DFT results

We ran mBEEF on the (10-10) face of trigonal Mg4Rh2Ag3 [P-3m1] (7.7 Å film) and found that its DOS near E_F (about ±0.2 eV) is 0.419 states/eV per atom.
We ran PBEsol on the (11-20) surface of Sc2CuGa3 [P3m1] (10.5 Å film) and found that its DOS near E_F (about ±0.2 eV) is 0.635 states/eV per atom.